Ti<sub>2</sub>W [I4/mmm], (110) face, thickness t = 13.5 Å by r²SCAN => mean distance to the nearest neighbour 2.627 Å, distance between the film's outermost nuclei 11.19 Å, shortest distance between two atoms 2.560 Å
Ta4NiP [P4/mcc], (101) surface, 3.8 Å film by r²SCAN => mean distance to the nearest neighbour 2.499 Å, distance between the film's outermost nuclei 2.645 Å, shortest distance between two atoms 2.368 Å
Ca<sub>4</sub>Mg [P-42<sub>1</sub>c], (110) face, thickness t = 9.9 Å by r²SCAN => mean distance to the nearest neighbour 3.445 Å, distance between the film's outermost nuclei 8.737 Å, shortest distance between two atoms 3.339 Å
Co<sub>2</sub>Ni [I4<sub>1</sub>/amd], (001) face, thickness t = 10.3 Å by PBEsol => mean distance to the nearest neighbour 2.408 Å, distance between the film's outermost nuclei 8.509 Å, shortest distance between two atoms 2.390 Å
As<sub>5</sub>LaY<sub>4</sub> [C2/m], (110) face, thickness t = 7.8 Å by r²SCAN => mean distance to the nearest neighbour 2.741 Å, distance between the film's outermost nuclei 7.071 Å, shortest distance between two atoms 2.611 Å
AlPd<sub>2</sub>Y<sub>3</sub> [P4/mmm], (110) face, thickness t = 4.9 Å by r²SCAN => mean distance to the nearest neighbour 2.818 Å, distance between the film's outermost nuclei 2.668 Å, shortest distance between two atoms 2.767 Å
BaIrRhSn<sub>2</sub> [I-4m2], (100) face, thickness t = 6.7 Å by r²SCAN => mean distance to the nearest neighbour 2.734 Å, distance between the film's outermost nuclei 4.942 Å, shortest distance between two atoms 2.523 Å
MgRuO4 [P2/c], (001) surface, 10.1 Å film by r²SCAN => mean distance to the nearest neighbour 1.846 Å, distance between the film's outermost nuclei 9.327 Å, shortest distance between two atoms 1.743 Å